{"compound": "aminated monoclinic HfO2(001), with 3.8 bridging NH2 and 3.8 bridging OH per nm², then modified (added HCl: 5.7 per nm²)", "system": "recoil ejection of NH4 from the surface, NH₄ launched outward along the normal with 1.122 eV, all its atoms at one velocity, no covalent anchoring, N sitting 0.54 Å lower than the highest atom, cell area 1.06 nm², 0 K, one run", "method": "r2SCAN molecular dynamics", "remark": "may be off, as the trajectory didn't conserve energy well", "gain in potential energy (at 175.3 fs) [eV]": 0.87}
{"compound": "gas-phase ion-pair formation e⁻ + GeMe3(NSi2H6) → GeMe3⁺ + NSi2H6⁻ + e⁻", "method": "CCSD(T)//ωB97X-D3(BJ)", "remark": "not checked against measurements", "thermochemical threshold energy at 0 K [eV]": 7.61}
{"compound": "hydroxylated hexagonal La₂O₃(0001) (10.0 OH/nm²)", "system": "surface O atom (bonded to H and 2 La, and to Al of the adsorbate; 0.2 Å above the adsorbate-free surface's top heavy atom) beside the adsorbed product of the step O-H* + AlMe3 → O-AlMe2* + CH4, surface concentration Γ = 0.83 nm⁻²", "method": "r2SCAN on r2SCAN+rVV10 geometries", "remark": "one of several forms of this termination; the surface is metastable, as it has a lower form; the product may have lower forms; a little less sure, as it converged slowly", "Bader charge of O (with the core hole, counting its charge) [e]": -0.89}
{"compound": "unsupported 2-cation-layer (001) slab cleaved from ferroelectric o-ZrO₂ (Pca21)", "system": "polar axis ∥ c, double-sided H₂O adsorption at 2 per 27 Å² per face", "method": "r2SCAN+rVV10", "remark": "not checked against measurements; it may have no barrier to the lower form; only metastable", "mean bond length in cation layer 1 (counted from the polarization's positive face) [Å]": 2.145, "mean bond length in cation layer 2 (counted from the polarization's positive face) [Å]": 2.211}
{"compound": "H-passivated Si(111) surface with one H per top-layer Si", "system": "ordered monolayer of the alkene C13H27N (Si-H* + R-CH=CH2 → Si-CH2CH2R*, R = 11-aminoundecyl), molecular coverage 5.21 nm⁻², 2 per periodic cell", "method": "rev-vdW-DF2", "number of gauche bonds in the tails [per cell]": 0, "mean number of bonds to the surface [per molecule]": 1, "mean bond length from the molecule's C to the surface's Si [Å]": 1.94}
{"compound": "4H-SiC(000-1), with one H on each top C atom, after adsorbing 4.1 HF per nm²", "system": "0.98 nm² cell", "method": "rev-vdW-DF2//r2SCAN+rVV10", "remark": "a rebuilt layer, which a real surface needn't reach; on the hexagonally stacked one of this polytype's two terraces; r2SCAN+rVV10 missed its lab check on level shifts", "shift of the vacuum level from the unmodified surface (against the potential deep in the slab) [eV]": 1.24}
{"compound": "amorphous indium-zinc oxide (1:5 In:Zn)", "system": "O atom (bonded to 2 In and 2 Zn; 3.25 Å from the defect) at an O vacancy (charge 0; the missing O was bonded to 1 In and 3 Zn; nearest metals Zn at 1.7 Å, Zn at 1.7 Å, Zn at 1.7 Å, In at 2.5 Å and In at 3.4 Å)", "method": "r2SCAN", "remark": "such values missed their lab check; a learned potential made the glass; the sign means little, as η is near 1", "quadrupole coupling C_Q of ¹⁷O [MHz]": -1.75, "field-gradient asymmetry η": 0.95}
{"compound": "clean α-Al₂O₃(0001) surface", "system": "surface Al atom (bonded to 3 O, and to Cl of the adsorbate; 0.3 Å above the adsorbate-free surface's top heavy atom; one of 3 alike) beside intact adsorbed InCl3, surface concentration Γ = 0.73 nm⁻²", "method": "HSE06 ΔSCF on r2SCAN+rVV10 geometries", "remark": "its lab check passed, but had no case like this", "core-level Al 2p3/2 binding-energy shift (relative to the substrate's own line) [eV]": 0.45}
{"compound": "amorphous gallium-zinc oxide (1:2 Ga:Zn)", "system": "Zn atom (bonded to 4 O; 2.72 Å from the defect) at interstitial H (charge -1; as a hydroxyl; nearest metals Zn at 2.4 Å, Zn at 2.5 Å, Ga at 2.6 Å, Zn at 2.7 Å and Ga at 3.2 Å)", "method": "r2SCAN", "remark": "not checked against measurements; a learned potential made the glass; the structure isn't a minimum in HSE06; metals trap two of the electrons, and in HSE06 such forms are almost never as stable as charge +1; includes a lasting rearrangement of the glass; without the cell's charged background, about 0.2 eV higher per unit of positive charge; with the core hole its sign may differ", "initial-state Zn 1s binding-energy shift (relative to its element's mean in the defect-free film) [eV]": -0.80, "initial-state Zn 1s binding-energy shift (relative to the same atom without the defect) [eV]": -0.28}
{"compound": "Mo₂C (molybdenum hemicarbide)", "space_group": "Pbcn, orthorhombic", "system": "Cd diffusion by exchange with a vacancy, replacing molybdenum, paired with a molybdenum vacancy, with a < c < b", "method": "PBEsol on r2SCAN geometries", "remark": "the same calculation in r2SCAN missed its lab check", "activation energy of diffusion at a fixed vacancy concentration [eV]": 2.58}
{"compound": "α-cristobalite SiO₂(101) surface with 4.9 single silanol groups per nm²", "system": "C atom (in a molecule with no bond to the surface; bonded to 3 H and C; one of 2 alike) of intact adsorbed SiH3(NEt2), surface concentration Γ = 0.61 nm⁻²", "method": "r2SCAN+rVV10", "bond length C-H [Å]": 1.09, "bond length C-C [Å]": 1.52, "height above the adsorbate-free surface's top heavy atom [Å]": 2.2}
{"compound": "wurtzite aluminium nitride", "system": "Os atom occupying an Al lattice site, charge -2, spin 3/2, about C3v symmetry, nucleus: Al with 4 N at 1.87 to 1.90 Å, 5.22 Å from the atom with the most spin, mean of 6 alike", "method": "PBEsol on HSE06 geometries", "quadrupole coupling eQVzz/h of ²⁷Al [MHz]": 2.32, "net spin on the atom (in its Voronoi cell) [electrons]": 0.004}
{"compound": "gas-phase ZrH₃Cl···BH₃ adduct formed prior to ligand exchange to ZrH₄ and BH₂Cl", "system": "total electron spin 0", "method": "ωB97X-D3(BJ)", "B-Cl distance (bond that the reaction forms) [Å]": 4.00, "B-Cl Mayer bond order (bond that the reaction forms)": 0.00}
{"compound": "reaction of Ti(C₆H₆)₂(g) with 2 SiH₃CH₃(g) to give TiSi₂(s), C₆H₆(g), 4 C₂H₂(g) and 5 H₂(g)", "method": "ωB97M(2) with measured sublimation enthalpies and rev-vdW-DF2's formation energy of the solid", "remark": "the same calculation in ωB97M-V missed its lab check", "reaction enthalpy at 298 K [eV]": 8.04}
{"compound": "N on O's site near the interface of amorphous SiO2 on amorphous InGaZnO4 (model 2)", "system": "3.5 Å into the amorphous InGaZnO4 from interface 1", "method": "TASK", "remark": "one site in one model; a metastable level in HSE06; the glass itself may hold the carrier; includes a wider rearrangement of the stack; an unsure charge correction; the same calculation in HSE06 missed its lab check", "transition level above valence band of amorphous InGaZnO4 (+5/+4) [eV]": 2.01, "transition level above valence band of amorphous InGaZnO4 (+4/+3) [eV]": 2.25}
{"compound": "Cl adatom on the mixed Co/Si-terminated CoSi(100) surface", "system": "Cl at its most stable site, 1.3 atoms/nm²", "method": "RPBE on rescaled rev-vdW-DF2 geometries", "remark": "the same calculation in rev-vdW-DF2 missed its lab check on pure metals; the clean slab may be magnetic", "adsorption energy (Cl taken from gaseous HCl minus ½ H2, negative if exothermic) [eV]": -0.80}